Calculated properties

Crystal  Functional  Remark  Result
glassy germanium-arsenic-tellurium (20 at.% Ge, 50 at.% As and 30 at.% Te)  r2SCAN+rVV10  a learned potential made the glass  density 5.184 g/cm^3; Young's modulus of elasticity 28.9 GPa; average coordination number 2.92; mean bond length ⟨d⟩ 2.557 Å; per-atom formation energy 0.0915 eV/atom
amorphous Ga19Te81  r2SCAN+rVV10  a learned potential made the glass  density 5.483 g/cm^3; Young's modulus of elasticity 20.5 GPa; average coordination number 2.70; mean bond length ⟨d⟩ 2.730 Å; per-atom formation energy -0.0781 eV/atom
glassy Se0.85Sb0.15  r2SCAN+rVV10  a learned potential made the glass  density 4.580 g/cm^3; Young's modulus of elasticity 13.5 GPa; mean bond length ⟨d⟩ 2.482 Å; per-atom formation energy 0.00193 eV/atom
melt-quenched amorphous Fe0.55Co0.24B0.16Ta0.05  DFT-r2SCAN  a learned potential made the glass  density 8.459 g/cm^3; average coordination number 12.3; mean bond length ⟨d⟩ 2.500 Å; per-atom formation energy 0.0254 eV/atom
glassy Ge0.5Pb0.5Ox  r2SCAN+rVV10  a learned potential made the glass  density 6.561 g/cm^3; Young's modulus of elasticity 41.5 GPa; average coordination number of the cations 4.75; mean bond length ⟨d⟩ 2.176 Å; per-atom formation energy -1.60 eV/atom
glassy Ge0.44Te0.3Sb0.2As0.06  r2SCAN+rVV10  a learned potential made the glass  density 5.620 g/cm^3; Young's modulus of elasticity 37.4 GPa; average coordination number 3.22; mean bond length ⟨d⟩ 2.664 Å; per-atom formation energy 0.0939 eV/atom
glassy Te0.45S0.35P0.15Sb0.05  r2SCAN+rVV10  a learned potential made the glass  density 4.330 g/cm^3; Young's modulus of elasticity 18.7 GPa; average coordination number 2.34; mean bond length ⟨d⟩ 2.484 Å; per-atom formation energy -0.0176 eV/atom
glassy Zr0.57Nb0.34La0.09Ox  r2SCAN+rVV10  a learned potential made the glass  density 5.439 g/cm^3; Young's modulus of elasticity 124 GPa; average coordination number of the cations 6.62; mean bond length ⟨d⟩ 2.145 Å; per-atom formation energy -3.39 eV/atom